Calculated properties

HSE06 predicts that BiOBr (space group Pnma, #62) has a theoretical least direct gap of 3.82 eV. Experimentally, BiOBr (P4/nmm) has a smallest direct gap of 3.0 eV (293 K, optical absorption).
HSE06 gives SnNaF3 (space group R3c, #161) a theoretical least direct gap of 5.18 eV.
HSE06 gives Sr3P4 (space group Fdd2) a theoretical least direct gap of 1.69 eV.
HSE06 gives NaI (space group F-43m, #216) a theoretical least direct gap of 4.86 eV. In the lab, NaI (rock salt, Fm-3m) shows a band gap of 5.9 eV (mostly low-temperature values).
HSE06 gives Sn3ZnCuP5 (space group P2_1, #4) a theoretical least direct gap of 1.09 eV and a theoretical band gap with spin-orbit coupling of 1.08 eV.
HSE06 gives BaSe2 (space group C2/c, #15) a theoretical least direct gap of 1.72 eV.
HSE06 predicts that ZnSeO4 (space group Cmcm, #63) has a theoretical least direct gap of 4.58 eV.
HSE06+D3 gives NaKH2 (space group I4_1/amd, #141) a theoretical least direct gap of 4.84 eV, a density of 1.57 g/cm³ and an energy above competing phases of 41 meV/atom.
HSE06 gives SrScHO2 (space group P4/mbm) a theoretical least direct gap of 4.21 eV.
HSE06 gives MgCuNaTe2 (space group P3m1, #156) a theoretical least direct gap of 1.97 eV.
HSE06 gives beta-KBH4 a theoretical least direct gap of 7.41 eV.
HSE06 gives AuRbO2 (space group Cmcm, #63) a theoretical least direct gap of 3.86 eV, a density of 5.90 g/cm³ and an energy above competing phases of -113 meV/atom. When it is measured, the density is 6.2 g/cm³ (KCuO2 type, X-ray diffraction).